| crystal | space group | method | remark | mixing energy relative to Pb and Ag in the Fm-3m structure [meV/atom] |
|---|---|---|---|---|
| Pb3Ag | Pm-3m | PBEsol | doubtful: the cell and its end members may not have kept one structure | 103.8 |